Calculated properties

r2SCAN+rVV10 predicts that silicon dangling bond with two Si neighbors and one O neighbor, near the interface between Si(001) and Al<sub>2</sub>O<sub>3</sub> (0.6 Å into the Si from interface 2, the lower (001) face of Si against Al2O3, total charge 0, reaction: Si• + HCl → Si-Cl + H) (remark: one path at one site in one model; the released atom ends up bonded, not free; an end point may not be fully relaxed; the path dips below its end; not checked against measurements) has an E<sub>FS</sub> relative to neutral DB + HCl(g) of -0.84 eV. HSE06 hybrid DFT predicts that a dangling bond on a Ga atom back-bonded to two As and one O, near the interface between Al<sub>2</sub>O<sub>3</sub> and In<sub>0.5</sub>Ga<sub>0.5</sub>As(001) terminated by cations (0.5 Å into the In0.5Ga0.5As from interface 1, the upper cation-terminated (001) face of In0.5Ga0.5As against Al2O3, total charge 0, reaction: among the atoms of Ga• + HCl, a step that breaks As-In, In-O, O-Al and Cl-H and forms In-O, In-Cl, Ga-H and Al-O) (remark: one path at one site in one model; not checked against measurements) has an E<sub>FS</sub> relative to neutral DB + HCl(g) of -0.28 eV.